Simulation summary

Task: estimate the DFT (r2SCAN) result for the (20-1) surface of Sr3Zn3Ga (C2/m).
Answer: E_vac − EF 2.34 eV

Task: estimate the DFT (r2SCAN) result for ThSn2(1 3 0) (Cmcm, orthorhombic).
Answer: E_vac − EF 3.80 eV

Q: What does DFT (r2SCAN) give for ZrPdAs(0 3 1) (Pmmn, orthorhombic)?
A: The E_vac − EF is 4.27 eV.

Task: estimate the DFT (r2SCAN) result for LiY2Si2(2 0 1) (P4/mbm, tetragonal).
Answer: E_vac − EF 3.69 eV

Q: What does DFT (r2SCAN) give for the (131) surface of Hf6CN2 (C2/m)?
A: The E_vac − EF is 3.39 eV.

Q: What does DFT (r2SCAN) give for the (102) surface of Co2GaAl (P4/mmm)?
A: The E_vac − EF is 4.64 eV.

Task: estimate the DFT (r2SCAN) result for the (131) surface of Sc3Sb2Se (C2/m).
Answer: E_vac − EF 3.69 eV

Q: What does DFT (r2SCAN) give for GdMg2Au(1 3 0) (Cmcm, orthorhombic)?
A: The E_vac − EF is 3.59 eV.